alpha-germanium, Fᵢ-Oᵢ associate, at the measured lattice, charge +1 by r2SCAN (remark: such values missed their lab check; one k-point can split like atoms by about 0.3 eV) -> initial-state Ge 2p BE shift vs. pristine bulk (one atom, 1.3 Å from defect center) 0.68 eV, initial-state Ge 2p BE shift vs. pristine bulk (one atom, 2.2 Å from defect center) 1.01 eV, average initial-state Ge 2p core-level shift (CLS, binding-energy scale) from pristine bulk for 2 atoms in the shell 3.1 Å from the defect center, lower in value of the shell's 2 environments 0.15 eV, initial-state chemical shift of the germanium 2p binding energy, referenced to the perfect lattice, for the atom with the higher value of 2 distinct kinds lying 3.1 Å from the centre of the defect 0.24 eV, mean initial-state Ge 2p binding energy shift of 2 atoms at 3.4 Å from the defect centre, relative to the pristine crystal 0.28 eV, initial-state Ge 2p BE shift vs. pristine bulk (one atom, 3.7 Å from defect center) 0.13 eV